First-principles data

1. Ca5MnP4 (space group Cm): r2SCAN shifted to the HSE06 gap n∞ 2.70, ion-clamped dielectric constant 7.29, n(589 nm) 3.17, long-wavelength refractive-index anisotropy 0.035, birefringence (λ = 589 nm) 0.127, lowest photon energy with direct absorption coefficient α_dir ≥ 1 μm⁻¹ 2.16 eV
2. CeAgAsO (space group P4/nmm): r²SCAN mean net atomic charge of Ce from Bader analysis 2.05 e, mean net atomic charge of Ag from Bader analysis 0.07 e, mean net atomic charge of As from Bader analysis -0.86 e, mean net atomic charge of O from Bader analysis -1.26 e
3. Mg17Ga12 (space group I-43m): r²SCAN Vzz at the Ga nucleus 2.02 ×10²¹ V/m², (Vxx − Vyy)/Vzz at the Ga site 0.51, modulus of the gallium nuclear quadrupole coupling e²Qq/h 8.33 MHz, highest nuclear quadrupole resonance frequency of gallium 4.34 MHz
4. Ba5SrAu5 (space group C2/m): r²SCAN calculated band gap with SOC 0.00 eV
5. Ni8Al2As (space group Immm): r²SCAN reflectance at a wavelength of 450 nm 49 %, reflectance at a wavelength of 550 nm 56 %, reflectance at a wavelength of 633 nm 60 %, reflectance at a wavelength of 650 nm 61 %
6. Ba4AgGa3 (space group Pmm2): r²SCAN average QTAIM atomic volume of Ba 34.1 Å³, average QTAIM atomic volume of Ag 36.5 Å³, average QTAIM atomic volume of Ga 36.2 Å³
7. Sc3Ru2Sn (space group P4/mmm): r²SCAN density of states at the Fermi energy including spin-orbit interaction 0.35 per eV per atom
8. NaSeO2 (space group P2/c): r2SCAN+rVV10 Vzz at the Na nucleus -1.15 ×10²¹ V/m², (Vxx − Vyy)/Vzz at the Na site 0.66, modulus of the sodium nuclear quadrupole coupling e²Qq/h 2.89 MHz, highest nuclear quadrupole resonance frequency of sodium 1.54 MHz, Vzz at the Se nucleus -25.6 ×10²¹ V/m², (Vxx − Vyy)/Vzz at the Se site 0.93
9. YPd6O8 (space group Fm-3m): r²SCAN V/N 14.7 Å³ per atom
10. ordered VW0.8Mo0.2 (space group P4/mmm): r²SCAN L* 80, a* coordinate in CIELAB color space 0.00, b* coordinate in CIELAB colour space 1, chroma (C*ab) 1
11. Rb2ZnCoF6 (space group Fm-3m): r2SCAN+U calculated band-gap energy 3.98 eV
12. Ti2VCu (space group P4/mmm): r²SCAN L* 76, a* coordinate in CIELAB color space -2, b* coordinate in CIELAB colour space 5, chroma (C*ab) 5
13. Tl2PbTcBr8 (space group P2/m): r2SCAN+rVV10 V/N 34.4 Å³ per atom
14. MnInAlTe4 (space group I-4): r2SCAN+rVV10 electron density-of-states effective mass 0.49 m0, NC (300 K) 8.7e+18 cm^-3, energy distance to the next-lowest conduction band with the same spin orientation 0.48 eV, hole effective mass 1.6 m0, hole DOS mass mdh 2.2 m0, effective DOS Nv (T = 300 K) 8.2e+19 cm^-3
15. Ta4AuAlC2 (space group P-6m2): r²SCAN ρ × λ (worst axis) 56.0 ×10⁻¹⁶ Ω m²
16. Ba3PbTe4 (space group Pmmm): r2SCAN shifted to the HSE06 gap+SOC refractive index at 589 nm for light polarized along a 3.51, nb(589 nm) 4.05, c-axis refractive index at 589 nm 3.33